Calculated properties

Al-doped monoclinic ZrO2 (P21/c) with Al on 6.25% of cation sites and charge-compensating vacancies on 1.56% of O sites, clamped to the polar phase's (001) plane at -2% biaxial strain, in its own lowest orientation, one quasi-random Zr30Al2O63 cell by LDA (remark: not checked against measurements) → shortest pseudocubic lattice parameter 4.900 Å, middle pseudocubic lattice parameter 5.086 Å, longest pseudocubic lattice constant 5.314 Å
P21/c monoclinic Hf0.5Zr0.5O2 with 6.25% Y and 6.25% Sc cation-site substitution and 3.12% compensating O-site vacancies, stress-free, one quasi-random Hf14Zr14Y2Sc2O62 cell by r2SCAN (remark: not checked against measurements) → shortest pseudocubic lattice parameter 5.179 Å, middle pseudocubic lattice parameter 5.195 Å, longest pseudocubic lattice constant 5.337 Å
Al-substituted polar orthorhombic HfO2 with Al on 6.25% of cation sites and 1.56% of the O sites vacant to compensate it, clamped to the polar phase's (001) plane at -2% biaxial strain, in its own lowest orientation, one quasi-random Hf30Al2O63 cell by r2SCAN (remark: not checked against measurements) → shortest pseudocubic lattice parameter 4.910 Å, middle pseudocubic lattice parameter 5.139 Å, longest pseudocubic lattice constant 5.260 Å
tetragonal (P42/nmc) HfO2 doped with 6.25 at.% Si (cation basis), clamped to the polar phase's (001) plane at 0% biaxial strain, in its own lowest orientation, one quasi-random Hf30Si2O64 cell by r2SCAN+rVV10 (remark: not checked against measurements; the tetragonal cell is distorted, and is tetragonal only on average) → shortest pseudocubic lattice parameter 4.988 Å, middle pseudocubic lattice parameter 5.035 Å, longest pseudocubic lattice constant 5.270 Å
monoclinic (P21/c) HfO2 with Ti on 37.5% of the cation sites, stress-free, one quasi-random Hf20Ti12O64 cell by r2SCAN (remark: not checked against measurements) → shortest pseudocubic lattice parameter 5.006 Å, middle pseudocubic lattice parameter 5.066 Å, longest pseudocubic lattice constant 5.236 Å
tetragonal (P42/nmc) Hf0.5Zr0.5O2 doped with 37.5 at.% Ce (cation basis), stress-free, one quasi-random Ce12Hf10Zr10O64 cell by LDA (remark: not checked against measurements; the tetragonal cell is distorted, and is tetragonal only on average) → shortest pseudocubic lattice parameter 5.157 Å, middle pseudocubic lattice parameter 5.173 Å, longest pseudocubic lattice constant 5.176 Å
P21/c monoclinic ZrO2 with 3.12% La and 3.12% Al cation-site substitution and 1.56% compensating O-site vacancies, stress-free, one quasi-random Zr30LaAlO63 cell by LDA (remark: not checked against measurements) → shortest pseudocubic lattice parameter 5.090 Å, middle pseudocubic lattice parameter 5.167 Å, longest pseudocubic lattice constant 5.255 Å
Ti-doped antipolar orthorhombic Pbca Hf0.5Zr0.5O2 with 18.8% of the cation sites occupied by Ti, stress-free, one quasi-random Hf13Zr13Ti6O64 cell by LDA (remark: not checked against measurements) → shortest pseudocubic lattice parameter 4.907 Å, middle pseudocubic lattice parameter 4.967 Å, longest pseudocubic lattice constant 5.142 Å
monoclinic (P21/c) Hf0.5Zr0.5O2 with La on 6.25% of the cation sites, Ga on 6.25% of the cation sites and compensating vacancies on 3.12% of the O sites, stress-free, one quasi-random Hf14Zr14La2Ga2O62 cell by LDA (remark: not checked against measurements) → shortest pseudocubic lattice parameter 5.080 Å, middle pseudocubic lattice parameter 5.155 Å, longest pseudocubic lattice constant 5.235 Å
antipolar Pbca-ZrO2 with 12.5% of the host cations replaced by bismuth and 3.12% of the oxygen sites left vacant to compensate, stress-free, one quasi-random Zr28Bi4O62 cell by LDA (remark: not checked against measurements) → shortest pseudocubic lattice parameter 5.040 Å, middle pseudocubic lattice parameter 5.102 Å, longest pseudocubic lattice constant 5.245 Å
tetragonal (P42/nmc) HfO2 with Yb on 18.8% of the cation sites and compensating vacancies on 4.69% of the O sites, stress-free, one quasi-random Hf26Yb6O61 cell by PBEsol (remark: not checked against measurements; the tetragonal cell is distorted, and is tetragonal only on average; nearer to cubic than to tetragonal) → shortest pseudocubic lattice parameter 5.098 Å, middle pseudocubic lattice parameter 5.101 Å, longest pseudocubic lattice constant 5.101 Å
tetragonal (P42/nmc) Hf0.5Zr0.5O2 with Y on 6.25% of the cation sites and compensating vacancies on 1.56% of the O sites, clamped to the polar phase's (001) plane at -3% biaxial strain, in its own lowest orientation, one quasi-random Hf15Zr15Y2O63 cell by r2SCAN+rVV10 (remark: not checked against measurements) → shortest pseudocubic lattice parameter 4.903 Å, middle pseudocubic lattice parameter 5.104 Å, longest pseudocubic lattice constant 5.220 Å
monoclinic (P21/c) Hf0.5Zr0.5O2 with Sc on 6.25% of cation sites and F on 3.12% of anion sites, stress-free, one quasi-random Hf15Zr15Sc2O62F2 cell by PBEsol (remark: not checked against measurements) → shortest pseudocubic lattice parameter 5.119 Å, middle pseudocubic lattice parameter 5.181 Å, longest pseudocubic lattice constant 5.290 Å
Hf0.5Zr0.5O2 with the monoclinic P21/c crystal structure, clamped to the polar phase's (011) plane at -3% biaxial strain, in its own lowest orientation, one quasi-random Hf16Zr16O64 cell by r2SCAN+rVV10 (remark: not checked against measurements) → shortest pseudocubic lattice parameter 5.093 Å, middle pseudocubic lattice parameter 5.155 Å, longest pseudocubic lattice constant 5.386 Å
antipolar orthorhombic (Pbca) Hf0.5Zr0.5O2 with Pb on 9.38% of the cation sites and compensating vacancies on 4.69% of the O sites, stress-free, one quasi-random Zr15Hf14Pb3O61 cell by LDA (remark: not checked against measurements) → shortest pseudocubic lattice parameter 4.950 Å, middle pseudocubic lattice parameter 5.085 Å, longest pseudocubic lattice constant 5.232 Å
t-phase HfO2 (space group P42/nmc) with 6.25 cation% Y and 6.25 cation% Nb, clamped to the polar phase's (001) plane at -2% biaxial strain, in its own lowest orientation, one quasi-random Hf28Y2Nb2O64 cell by LDA (remark: not checked against measurements; the tetragonal cell is distorted, and is tetragonal only on average) → shortest pseudocubic lattice parameter 4.889 Å, middle pseudocubic lattice parameter 5.085 Å, longest pseudocubic lattice constant 5.178 Å
tetragonal (P42/nmc) Hf0.5Zr0.5O2 with Mg on 3.12% of the cation sites and compensating vacancies on 1.56% of the O sites, stress-free, one quasi-random Zr16Hf15MgO63 cell by LDA (remark: not checked against measurements) → shortest pseudocubic lattice parameter 5.016 Å, middle pseudocubic lattice parameter 5.017 Å, longest pseudocubic lattice constant 5.092 Å
tetragonal (P42/nmc) Hf0.5Zr0.5O2 doped with 6.25 at.% Ce (cation basis), clamped to the polar phase's (001) plane at -3% biaxial strain, in its own lowest orientation, one quasi-random Hf15Zr15Ce2O64 cell by LDA (remark: not checked against measurements) → shortest pseudocubic lattice parameter 4.874 Å, middle pseudocubic lattice parameter 5.058 Å, longest pseudocubic lattice constant 5.168 Å
non-polar orthorhombic (Pbcn) HfO2 with Ca on 3.12% of the cation sites and compensating vacancies on 1.56% of the O sites, stress-free, one quasi-random Hf31CaO63 cell by PBEsol (remark: not checked against measurements) → shortest pseudocubic lattice parameter 4.923 Å, middle pseudocubic lattice parameter 5.207 Å, longest pseudocubic lattice constant 5.693 Å
P21/c monoclinic ZrO2 with 6.25% Y and 3.12% Ti cation-site substitution and 1.56% compensating O-site vacancies, stress-free, one quasi-random Zr29Y2TiO63 cell by r2SCAN+rVV10 (remark: not checked against measurements) → shortest pseudocubic lattice parameter 5.158 Å, middle pseudocubic lattice parameter 5.227 Å, longest pseudocubic lattice constant 5.304 Å
polar orthorhombic (Pca21) HfO2 with Ca on 3.12% of the cation sites and compensating vacancies on 1.56% of the O sites, clamped to the polar phase's (111) plane at -2% biaxial strain, in its own lowest orientation, one quasi-random Hf31CaO63 cell by r2SCAN (remark: not checked against measurements) → shortest pseudocubic lattice parameter 5.001 Å, middle pseudocubic lattice parameter 5.048 Å, longest pseudocubic lattice constant 5.204 Å
Si-doped antipolar orthorhombic Pbca Hf0.5Zr0.5O2 with 6.25% of the cation sites occupied by Si, clamped to the polar phase's (001) plane at +3% biaxial strain, in its own lowest orientation, one quasi-random Hf15Zr15Si2O64 cell by r2SCAN (remark: not checked against measurements) → shortest pseudocubic lattice parameter 4.892 Å, middle pseudocubic lattice parameter 5.185 Å, longest pseudocubic lattice constant 5.479 Å
tetragonal (P42/nmc) phase of Hf0.5Zr0.5O2 doped with Co on 3.12% of cation sites, with 1.56% of the O sites vacant for charge compensation, stress-free, one quasi-random Zr16Hf15CoO63 cell by r2SCAN (remark: not checked against measurements) → shortest pseudocubic lattice parameter 5.079 Å, middle pseudocubic lattice parameter 5.079 Å, longest pseudocubic lattice constant 5.202 Å
tetragonal (P42/nmc) phase of Hf0.5Zr0.5O2 doped with Mg on 3.12% of cation sites, with 1.56% of the O sites vacant for charge compensation, clamped to the polar phase's (111) plane at -1% biaxial strain, in its own lowest orientation, one quasi-random Zr16Hf15MgO63 cell by r2SCAN (remark: not checked against measurements; the tetragonal cell is distorted, and is tetragonal only on average) → shortest pseudocubic lattice parameter 5.088 Å, middle pseudocubic lattice parameter 5.095 Å, longest pseudocubic lattice constant 5.180 Å
monoclinic (P21/c) Hf0.5Zr0.5O2 with Cd on 9.38% of the cation sites and compensating vacancies on 4.69% of the O sites, stress-free, one quasi-random Zr15Hf14Cd3O61 cell by HSE06 (remark: not checked against measurements) → shortest pseudocubic lattice parameter 5.166 Å, middle pseudocubic lattice parameter 5.170 Å, longest pseudocubic lattice constant 5.317 Å
Ga-doped monoclinic ZrO2 (P21/c) with Ga on 6.25% of cation sites and charge-compensating vacancies on 1.56% of O sites, clamped to the polar phase's (111) plane at +3% biaxial strain, in its own lowest orientation, one quasi-random Zr30Ga2O63 cell by PBEsol (remark: not checked against measurements) → shortest pseudocubic lattice parameter 4.983 Å, middle pseudocubic lattice parameter 5.153 Å, longest pseudocubic lattice constant 5.321 Å
orthorhombic Pbcn HfO2, clamped to the polar phase's (011) plane at +3% biaxial strain, in its own lowest orientation by r2SCAN (remark: not checked against measurements) → shortest pseudocubic lattice parameter 4.802 Å, middle pseudocubic lattice parameter 5.404 Å, longest pseudocubic lattice constant 5.682 Å
antipolar Pbca phase of HfO2 with 12.5% of the cations replaced by La, another 6.25% by Ce and 3.12% of the O atoms removed for charge compensation, stress-free, one quasi-random Hf26La4Ce2O62 cell by LDA (remark: not checked against measurements) → shortest pseudocubic lattice parameter 5.064 Å, middle pseudocubic lattice parameter 5.125 Å, longest pseudocubic lattice constant 5.217 Å
Pbcn-phase HfO2 with Sc and Ta substituting 3.12% and 3.12% of the cations, respectively, stress-free, one quasi-random Hf30ScTaO64 cell by r2SCAN (remark: not checked against measurements) → shortest pseudocubic lattice parameter 4.898 Å, middle pseudocubic lattice parameter 5.218 Å, longest pseudocubic lattice constant 5.736 Å
t-phase ZrO2 (space group P42/nmc) with 3.12 cation% Y and 3.12 cation% V, stress-free, one quasi-random Zr30YVO64 cell by r2SCAN+rVV10 (remark: not checked against measurements) → shortest pseudocubic lattice parameter 5.087 Å, middle pseudocubic lattice parameter 5.093 Å, longest pseudocubic lattice constant 5.198 Å
antipolar orthorhombic (Pbca) HfO2 with Te on 6.25% of the cation sites, stress-free, one quasi-random Hf30Te2O64 cell by r2SCAN (remark: not checked against measurements) → shortest pseudocubic lattice parameter 5.027 Å, middle pseudocubic lattice parameter 5.084 Å, longest pseudocubic lattice constant 5.246 Å
Sc-doped monoclinic Hf0.5Zr0.5O2 (P21/c) with Sc on 6.25% of cation sites and charge-compensating vacancies on 1.56% of O sites, clamped to the polar phase's (001) plane at 0% biaxial strain, in its own lowest orientation, one quasi-random Hf15Zr15Sc2O63 cell by r2SCAN (remark: not checked against measurements) → shortest pseudocubic lattice parameter 5.051 Å, middle pseudocubic lattice parameter 5.257 Å, longest pseudocubic lattice constant 5.298 Å